DFT results

| Formula | Space group | Method | Density of states within about 0.2 eV of the Fermi level [states/eV per atom] |
|---|---|---|---|
| HfTiNS | P63mc, No. 186 | rev-vdW-DF2 | 0.444 |